## gaseous Ir(C2H4)2, name: bis(ethylene)iridium
G0W0@ωB97X-D3(BJ)//ωB97X-D3(BJ) results
remark: not checked against measurements
binding energy of occupied level 1 counted down from the HOMO, degenerate levels counted once: 7.3 eV
binding energy of occupied level 2 counted down from the HOMO, degenerate levels counted once: 7.8 eV
binding energy of occupied level 3 counted down from the HOMO, degenerate levels counted once: 8.1 eV
binding energy of occupied level 4 counted down from the HOMO, degenerate levels counted once: 8.2 eV
binding energy of occupied level 5 counted down from the HOMO, degenerate levels counted once: 8.8 eV
binding energy of occupied level 6 counted down from the HOMO, degenerate levels counted once: 8.9 eV